Computed values

- InGaZnO4 quenched into the amorphous state at 270 K ps⁻¹, Ga atom (bonded to 4 O; 3.66 Å from the defect) at interstitial H (charge -1; as H on metal; nearest metals Zn at 1.7 Å, In at 2.0 Å, Zn at 2.1 Å, Ga at 2.7 Å and Ga at 3.4 Å): r2SCAN (remark: not checked against measurements; a learned potential made the glass; usually not the lowest form at this charge; without the cell's charged background, about 0.2 eV higher per unit of positive charge; with the core hole its sign may differ) initial-state Ga 1s binding-energy shift (relative to its element's mean in the defect-free film) 0.15 eV, initial-state Ga 1s binding-energy shift (relative to the same atom without the defect) 0.00 eV